Calculated properties

r²SCAN gives Lu substituting for Sn in rutile SnO2 (space group P42/mnm) (1 in 8) (remark: doubtful: the moment doesn't fit the electron count, so bands are partly filled on this k-mesh) a total spin moment ms of the cell of 0.656 μB and a maximum atom-resolved spin moment of 0.098 μB. rVV10 predicts that arsenic substituting for selenium (AsSe) (site 1 of 3) in orthorhombic ordered WS0.5Se1.5 (space group No. 25) (site fraction 1/12) (remark: doubtful) has a total spin moment ms of the cell of 0.400 μB and a maximum atom-resolved spin moment of 0.052 μB. GGA-PBEsol predicts that germanium substituting for thallium (GeTl) in rhombohedral F6 Ga1 Tl1 (space group No. 148) (site fraction 1/4) (remark: doubtful) has a total spin moment ms of the cell of 0.383 μB and a maximum atom-resolved spin moment of 0.029 μB. r2SCAN+rVV10 predicts that Mn substituting for Ni in Ca2NiWO6 (space group P21/c) (1 in 4) has a total spin moment ms of the cell of 11 μB and a maximum atom-resolved spin moment of 4.194 μB. r2SCAN+D3(BJ)-ATM predicts that hafnium substituting for vanadium (Hf_V) in triclinic copper(II) orthovanadate (space group No. 2) (site fraction 1/4) has a total spin moment ms of the cell of 5 μB and a maximum atom-resolved spin moment of 0.694 μB. r2SCAN+D3(BJ)-ATM gives nitrogen substituting for sulfur (NS) (site 4 of 4) in triclinic Rb1 S2 Sb1 (space group No. 2) (site fraction 1/16) a total spin moment ms of the cell of 1 μB and a maximum atom-resolved spin moment of 0.370 μB. r2SCAN+D4 gives arsenic substituting for beryllium (AsBe) in beta-beryllium oxide (site fraction 1/16) a total spin moment ms of the cell of 1 μB and a maximum atom-resolved spin moment of 0.415 μB. AM05 predicts that vanadium substituting for zinc in orthorhombic zinc metasilicate (space group No. 72) (site fraction 1/8) (remark: doubtful: the moment doesn't fit the electron count, so bands are partly filled on this k-mesh) has a total spin moment ms of the cell of 2.889 μB and a maximum atom-resolved spin moment of 2.464 μB. GGA-PBEsol predicts that arsenic substituting for oxygen (AsO) (4-fold site) in hexagonal InGaO3 (site fraction 1/18) has a total spin moment ms of the cell of 1 μB and a maximum atom-resolved spin moment of 0.294 μB. DFT-LDA predicts that lead substituting for antimony (PbSb) in trigonal Ca1 Cl6 Cs1 Sb1 (space group No. 149) (16.7% Pb-doped) has a total spin moment ms of the cell of 0.994 μB and a maximum atom-resolved spin moment of 0.083 μB. GGA-PBEsol predicts that a neutral Ba vacancy in Ba2CoSi2O7 (space group C2/c) (24-atom cell) has a total spin moment ms of the cell of 8 μB and a maximum atom-resolved spin moment of 2.791 μB. HLE16 gives a neutral Al vacancy (site 1 of 2) in In2AlN3 (space group R3) (24-atom cell) a total spin moment ms of the cell of 3.004 μB and a maximum atom-resolved spin moment of 0.717 μB.